charge-compensated Zn-doped tetragonal Hf0.5Zr0.5O2 (P42/nmc) with Zn on 3.12% of cation sites and vacancies on 1.56% of O sites, clamped to the polar phase's (001) plane at 0% biaxial strain, in its own lowest orientation, one quasi-random Zr16Hf15ZnO63 cell by r2SCAN meta-GGA (remark: not checked against measurements; the tetragonal cell is distorted, and is tetragonal only on average) → tr(ε∞)/3 4.83
adsorbate-free Ru(0001) surface, ordered monolayer of the phosphonic acid C4H11O3P (R-PO(OH)2 → RPO3* + H2, R = butyl) by optB88-vdW on rev-vdW-DF2 geometries (remark: this kind of calculation missed its lab check) → surface density that minimises the energy per adsorbed molecule (3.17, 3.97 and 4.54 compared) 3.97 molecules/nm²
Ga vacancy near the interface of Al2O3 on GaN(0001), 3.4 Å into the GaN from interface 1, the Ga face, (0001), of GaN against Al2O3, at a site bonded to 4 N by HSE06 hybrid DFT (remark: one site in one model) → total spin magnetic moment (q = -3) 0.00 μB, minimum N–N distance across the vacancy (q = -3) 3.47 Å
amorphous HfO2 with 6.7 OH per nm², (cyclopentadienyl)tris(dimethylamido)hafnium adsorbed on a full inhibitor layer of methanesulfonic acid (bound by MeSO3H + OH* → CH3SO3* + H2O; 4.2 per nm²), less one molecule per cell,, 1.19 nm² cell by transition-state theory on r2SCAN+rVV10 (remark: not checked against measurements; one patch of a glass that a learned potential made; the reference layer relaxed to a lower form; with estimated vibrations) → Arrhenius parameter Ea of molecular desorption at 250 °C 0.81 eV, log10 A (s⁻¹), molecular desorption, 250 °C 19.1, log10 of the rate coefficient for molecular desorption in s⁻¹ at 150 °C 9.5, log10 of the rate coefficient for molecular desorption in s⁻¹ at 250 °C 11.3, log10 of the rate coefficient for molecular desorption in s⁻¹ at 350 °C 12.6